Compound  Space group  Functional  Magnetic moment [μB/atom]
B8Mg3Sc  P6/mmm  r2SCAN meta-GGA  0.00
Al4CuSc  P4/mmm  r2SCAN meta-GGA  0.00
N3PdTi4  P63/mmc  r2SCAN meta-GGA  0.00
GaAlGe2Si4Te2  R3m  r2SCAN+rVV10  0.00
As4SiSr4  P-43n  r2SCAN+rVV10  0.00
Hg2MoS2Se6W3  R-3m  r2SCAN+rVV10  0.00
CrO12Sr4V3  Cmmm  r2SCAN+U  0.00
CaHfN3Zr  C2/m  DFT (PBEsol)  0.00
Li13Mg3Pd5Ge5Te3  R3m  r2SCAN+rVV10  0.00
Ba3O9Te2  P63/mmc  r2SCAN meta-GGA  0.00
Li2Al4Te7  C2  r2SCAN meta-GGA  0.00
zinc-blende CRu  -  r2SCAN+rVV10  0.00
B6C6LiMgNa2  R3  r2SCAN meta-GGA  0.00
IrLi2Si3  P63/mmc  r2SCAN meta-GGA  0.00
In6Sn5  I4/mmm  r2SCAN meta-GGA  0.00
BaGe5Ir3La  P4mm  SCAN  0.00